Calculated properties

Task: estimate the r²SCAN+rVV10 result for ZnIn2SnP4 (space group I-42m).
Answer: cell volume per atom 23.9 Å³/atom

Q: What does r²SCAN give for orthorhombic ZrPb (space group No. 63)?
A: The ρ is 10.16 g/cc, the energy relative to the most stable decomposition products is 146 meV atom⁻¹, the energy of cohesion is 4.45 eV atom⁻¹ and the density of states at the Fermi level is 0.30 per eV per atom.

Q: What does r²SCAN give for Zr2InC (space group R-3m)?
A: The net spin moment is 0.00 Bohr magnetons per atom.

Q: What does HSE give for monoclinic GeS2 (germanium disulphide) (space group No. 6)?
A: The calculated Eg is 0.73 eV.
Experiment gives GeS2 (amorphous) an optical gap of 3.15 eV.

Q: What does HSE give for orthorhombic TlBO2 (thallium(I) metaborate) (space group No. 62)?
A: The calculated Eg is 3.79 eV.

Q: What does r²SCAN give for Ba2ZnN2 (space group I4/mmm)?
A: The bulk elastic modulus is 58 GPa.

Task: estimate the r²SCAN result for rhombohedral Ni3CoTe8 (space group No. 148).
Answer: bulk elastic modulus 42 GPa

Task: estimate the r²SCAN result for the (150) surface of SrRuSi2 (space group Cmcm).
Answer: E_surf 1.02 J m-2

Task: estimate the r²SCAN+rVV10 result for Cs7Sr4Ta6O20 (space group I4/mmm).
Answer: ρ 4.47 g/cc, energy relative to the most stable decomposition products 1 meV atom⁻¹, energy of cohesion 6.09 eV atom⁻¹ and density of states at the Fermi level 0.15 per eV per atom

Task: estimate the r²SCAN+rVV10 result for orthorhombic CuV2O6 (copper(II) metavanadate) (space group No. 64).
Answer: shear modulus G 49 GPa and tensile modulus 117 GPa

Q: What does r²SCAN give for chalcopyrite silver indium ditelluride?
A: The calculated direct band gap is 0.55 eV.
Measurements on AgInTe2 (I-42d) find a smallest direct gap of 1.12 eV (300 K, absorption).

Q: What does r²SCAN give for cubic Pd6Hg2B (331) (space group No. 225)?
A: The E_surf is 1.32 J m-2.

Task: estimate the r²SCAN result for orthorhombic PdCu8Sn3 (space group No. 63).
Answer: bulk elastic modulus 126 GPa

Task: estimate the G0W0 with spin-orbit coupling result for CsAgZrSe2S (space group Cmcm).
Answer: calculated Eg 1.50 eV

Task: estimate the r²SCAN result for orthorhombic LiCa2LaSeS3 (space group No. 62).
Answer: net spin moment 0.00 Bohr magnetons per atom

Task: estimate the r²SCAN result for Ta3VOs4Ir4Zn4 (space group P-43m).
Answer: cell volume per atom 14.5 Å³/atom

Task: estimate the r²SCAN result for orthorhombic GeWO4 (space group No. 52).
Answer: ρ 6.75 g/cc, energy relative to the most stable decomposition products 77 meV atom⁻¹ and energy of cohesion 5.80 eV atom⁻¹

Q: What does r²SCAN give for orthorhombic Mn2GaO6 (space group No. 62)?
A: The largest site-resolved magnetic moment is 2.34 Bohr magnetons, the μ0M is 0.64 T, the unsigned degree of spin polarisation at EF is 100 % and the magnetic energy difference ΔE = E_other − EFM (lowest-energy other order) is 6 meV per magnetic atom.

Task: estimate the r²SCAN result for monoclinic Sr2Cu2ThS5 (10-1) (space group No. 12).
Answer: E_surf 0.38 J m-2

Task: estimate the r²SCAN result for trigonal NiCuAs2 (space group No. 164).
Answer: bulk elastic modulus 123 GPa

Q: What does r²SCAN+rVV10 give for tetragonal RbCd2AlTe4 (101) (space group No. 121) (remark: perhaps lowered by a distortion)?
A: The E_surf is 0.29 J m-2.

Q: What does r²SCAN give for distorted perovskite strontium hafnium sulfide (100)?
A: The valence band maximum below the vacuum level is 6.31 eV.

Task: estimate the r²SCAN result for BaLuHO2 (space group P3221).
Answer: r2SCAN high-frequency relative permittivity 4.13

Q: What does revTPSS give for the H interstitial (H_i) in monoclinic Sc2Ti6C7 (space group No. 12) (remark: in a cell of 30 atoms)?
A: The binding energy (BE) of one additional H atom is 1.42 eV and the ΔV_rel(H_i) is -0.3 Å^3.